Computed values

1. amorphous InGaZnO4 with a low mass density of 4.75 g cm⁻³, O atom (of a hydroxyl; neighbours Zn at 2.02 Å (which has 4 O), Zn at 2.12 Å (4 O), In at 2.15 Å (5 O); H at 0.978 Å; 0.98 Å from the defect) at interstitial H (charge +1; as a hydroxyl; nearest metals Zn at 2.3 Å, Zn at 2.4 Å, In at 2.6 Å, Zn at 2.7 Å and Ga at 2.9 Å): r2SCAN with half a core hole (remark: such values missed their lab check; a learned potential made the glass) shift of the onset of the O K-edge absorption (relative to the same atom without the defect) 2.52 eV, shift of the centroid of the O K-edge absorption (relative to the same atom without the defect) 1.51 eV
2. amorphous Ga2O3, O atom (neighbours Ga at 1.86 Å (which has 5 O), Ga at 1.89 Å (4 O), Ga at 1.91 Å (5 O); 2.31 Å from the defect) at an O vacancy (charge +2; the missing O was bonded to 4 Ga; nearest metals Ga at 1.9 Å, Ga at 2.1 Å, Ga at 2.4 Å, Ga at 2.6 Å and Ga at 3.1 Å): r2SCAN with a full core hole (remark: such values missed their lab check; a learned potential made the glass) shift of the onset of the O K-edge absorption (relative to the same atom without the defect) 0.39 eV, shift of the centroid of the O K-edge absorption (relative to the same atom without the defect) 0.32 eV
3. In-Ga-O in the amorphous phase (In:Ga at. ratio 3:1), O atom (neighbours In at 2.12 Å (which has 5 O), In at 2.13 Å (5 O), In at 2.21 Å (5 O), In at 2.44 Å (6 O); 1.59 Å from the defect) at an O vacancy (charge +2; the missing O was bonded to 3 In; nearest metals In at 2.3 Å, In at 2.4 Å, In at 2.5 Å, In at 2.8 Å and Ga at 3.7 Å): r2SCAN with half a core hole (remark: such values missed their lab check; a learned potential made the glass) shift of the onset of the O K-edge absorption (relative to the same atom without the defect) 0.15 eV, shift of the centroid of the O K-edge absorption (relative to the same atom without the defect) -0.13 eV
4. amorphous InGaZnO_x (In/Ga/Zn molar ratio 4/1/1), O atom (of a hydroxyl; neighbours Ga at 1.96 Å (which has 4 O), In at 2.28 Å (5 O), In at 2.35 Å (5 O); H at 0.972 Å; 0.97 Å from the defect) at interstitial H (charge +1; as a hydroxyl; nearest metals Ga at 2.4 Å, In at 2.7 Å, In at 2.7 Å, Ga at 2.9 Å and Ga at 3.1 Å): LAK with a full core hole on r2SCAN geometries (remark: such values missed their lab check; a learned potential made the glass) shift of the onset of the O K-edge absorption (relative to the same atom without the defect) 2.07 eV, shift of the centroid of the O K-edge absorption (relative to the same atom without the defect) 0.79 eV
5. amorphous InGaZnO_x (In/Ga/Zn molar ratio 10/1/1), O atom (of a hydroxyl; neighbours In at 2.24 Å (which has 6 O), In at 2.28 Å (6 O), In at 2.36 Å (6 O); H at 0.974 Å; 0.97 Å from the defect) at interstitial H (charge +1; as a hydroxyl; nearest metals In at 2.5 Å, In at 2.6 Å, In at 2.7 Å, In at 2.9 Å and In at 3.1 Å): r2SCAN with half a core hole (remark: such values missed their lab check; a learned potential made the glass; includes a lasting rearrangement of the glass) shift of the onset of the O K-edge absorption (relative to the same atom without the defect) 2.29 eV, shift of the centroid of the O K-edge absorption (relative to the same atom without the defect) 1.60 eV
6. amorphous InGaZnO_x (In/Ga/Zn molar ratio 5/1/3), O atom (neighbours In at 2.08 Å (which has 5 O), In at 2.16 Å (6 O), In at 2.19 Å (5 O), In at 2.33 Å (6 O); 2.54 Å from the defect) at an O vacancy (charge 0; the missing O was bonded to 3 In and 1 Zn; nearest metals Zn at 1.6 Å, In at 2.0 Å, In at 2.2 Å, In at 2.4 Å and In at 3.6 Å): r2SCAN with half a core hole (remark: such values missed their lab check; a learned potential made the glass; it may ionize in a larger cell) shift of the onset of the O K-edge absorption (relative to the same atom without the defect) -0.42 eV, shift of the centroid of the O K-edge absorption (relative to the same atom without the defect) -0.27 eV
7. amorphous InGaZnO_x (In/Ga/Zn molar ratio 1/3/6), O atom (neighbours Ga at 1.93 Å (which has 4 O), Zn at 1.96 Å (3 O), Zn at 1.97 Å (4 O), In at 2.25 Å (6 O); 2.26 Å from the defect) at an O vacancy (charge 0; the missing O was bonded to 2 In, 1 Ga and 1 Zn; nearest metals Zn at 1.8 Å, In at 1.8 Å, Ga at 2.3 Å, In at 2.6 Å and Zn at 3.3 Å): r2SCAN with half a core hole (remark: such values missed their lab check; a learned potential made the glass; it may ionize in a larger cell) shift of the onset of the O K-edge absorption (relative to the same atom without the defect) -0.42 eV, shift of the centroid of the O K-edge absorption (relative to the same atom without the defect) -0.23 eV
8. amorphous InGaZnO_x (In/Ga/Zn molar ratio 1/2/1), O atom (neighbours Ga at 1.84 Å (which has 4 O), Ga at 1.89 Å (4 O), In at 2.17 Å (5 O); 2.66 Å from the defect) at an O vacancy (charge 0; the missing O was bonded to 3 Ga; nearest metals Ga at 1.6 Å, Ga at 1.6 Å, Ga at 2.4 Å, Ga at 3.2 Å and Zn at 3.4 Å): r2SCAN with half a core hole (remark: such values missed their lab check; a learned potential made the glass) shift of the onset of the O K-edge absorption (relative to the same atom without the defect) -0.17 eV, shift of the centroid of the O K-edge absorption (relative to the same atom without the defect) 0.01 eV
9. amorphous In-Ga-Zn oxide (In:Ga:Zn = 2:1:2), O atom (neighbours Ga at 1.93 Å (which has 4 O), Zn at 1.98 Å (4 O), Zn at 1.99 Å (5 O), In at 2.17 Å (6 O); 2.52 Å from the defect) at an O vacancy (charge 0; the missing O was bonded to 1 In, 1 Ga and 2 Zn; nearest metals Zn at 1.5 Å, Ga at 1.7 Å, In at 1.9 Å, Zn at 2.6 Å and Zn at 3.6 Å): r2SCAN with a full core hole (remark: such values missed their lab check; a learned potential made the glass) shift of the onset of the O K-edge absorption (relative to the same atom without the defect) -0.43 eV, shift of the centroid of the O K-edge absorption (relative to the same atom without the defect) 0.02 eV
10. In-Ga-O in the amorphous phase (In:Ga at. ratio 1:1), O atom (of a hydroxyl; neighbours In at 2.17 Å (which has 5 O), In at 2.34 Å (6 O), In at 2.59 Å (7 O); H at 0.980 Å; 0.98 Å from the defect) at interstitial H (charge +1; as a hydroxyl; nearest metals In at 2.7 Å, In at 2.7 Å, In at 2.9 Å, Ga at 2.9 Å and In at 3.0 Å): LAK with a full core hole on r2SCAN geometries (remark: such values missed their lab check; a learned potential made the glass) shift of the onset of the O K-edge absorption (relative to the same atom without the defect) 2.27 eV, shift of the centroid of the O K-edge absorption (relative to the same atom without the defect) 0.91 eV
11. amorphous InGaZnO_x (In/Ga/Zn molar ratio 2/2/1), O atom (of a hydroxyl; neighbours Ga at 1.86 Å (which has 4 O), Ga at 1.92 Å (6 O); H at 0.996 Å; 1.0 Å from the defect) at interstitial H (charge +1; as a hydroxyl; nearest metals Ga at 2.3 Å, Ga at 2.4 Å, Ga at 2.6 Å, Zn at 2.7 Å and In at 2.7 Å): r2SCAN with half a core hole (remark: such values missed their lab check; a learned potential made the glass) shift of the onset of the O K-edge absorption (relative to the same atom without the defect) 2.52 eV, shift of the centroid of the O K-edge absorption (relative to the same atom without the defect) 1.75 eV
12. amorphous In-Ga-Zn oxide (In:Ga:Zn = 5:1:6), O atom (of a hydroxyl; neighbours Zn at 2.10 Å (which has 4 O), In at 2.25 Å (6 O), In at 2.32 Å (6 O); H at 0.973 Å; 0.97 Å from the defect) at interstitial H (charge +1; as a hydroxyl; nearest metals Zn at 2.3 Å, Zn at 2.5 Å, In at 2.5 Å, In at 2.7 Å and In at 2.9 Å): r2SCAN with a full core hole (remark: such values missed their lab check; a learned potential made the glass) shift of the onset of the O K-edge absorption (relative to the same atom without the defect) 1.87 eV, shift of the centroid of the O K-edge absorption (relative to the same atom without the defect) 0.90 eV